{"compound": "WCoRu", "space_group": "Ima2, No. 46", "method": "r²SCAN", "density of states at the Fermi level with spin-orbit coupling [per eV per atom]": 0.83, "cohesion energy calculated with SO coupling [eV per atom]": 6.01}
{"compound": "La8Pd5Au", "space_group": "I-4, No. 82", "method": "r²SCAN", "(ρλ)_max (worst transport axis) [×10⁻¹⁶ Ω m²]": 36.7}
{"compound": "Ba2Pd6InB", "space_group": "R-3m, No. 166", "method": "r²SCAN", "ε_1 at 633 nm": 2.2, "imaginary dielectric function ε_2(633 nm)": 21}
{"compound": "La2Cu3Zn5", "space_group": "Ibam", "method": "r²SCAN", "CIE L*": 82, "a*": 3, "CIE b*": 3, "C*_ab": 4}
{"compound": "Ca2AlO3F", "space_group": "P4/nmm, No. 129", "method": "r²SCAN", "compression modulus [GPa]": 135}
{"compound": "Na3CeY3Se8", "space_group": "R-3m", "method": "r²SCAN+rVV10", "energy separation ΔE to the next valence band [eV]": 0.00}
{"compound": "ScPdZn", "space_group": "P-62m, No. 189", "method": "r²SCAN", "DOS(E_F) [per eV per atom]": 0.77}
{"compound": "Hf3Ni4Bi2Sb2", "space_group": "I-42m, No. 121", "method": "r²SCAN", "nickel electric field gradient (V_zz) [×10²¹ V/m²]": -3.06, "Ni-site field-gradient asymmetry parameter": 0.31, "unsigned quadrupole coupling constant (QCC) of Ni [MHz]": 12.0, "position of the highest-frequency peak in the nickel NQR spectrum [MHz]": 6.10, "bismuth electric field gradient (V_zz) [×10²¹ V/m²]": 17.9, "Bi-site field-gradient asymmetry parameter": 0.00}